Computed values

formula  space group  theory  result
MoTe4Br  No. 2  rev-vdW-DF2  crystal density 6.28 g/cm3; energy relative to competing phases -5 meV/atom
CoMn2Fe3O8  Cm  r2SCAN  highest magnetic moment on any atom 3.78 Bohr magnetons; μ_0M_s 0.55 T; energy advantage of parallel spin alignment over the best alternative arrangement -238 meV per magnetic atom
Pd2HgF6  No. 11  r2SCAN  mean atomic volume 15 Å³/atom
europium(III) oxychloride (EuOCl)  No. 166  PBEsol  f-electron excitation energy to the unoccupied bands in the Hubbard-I approximation 8.1 eV